Formula, Symmetry, Method, Average DOS within approximately ±0.2 eV of the Fermi level [states/eV per atom]
PdSn, Pnma, r²SCAN, 0.230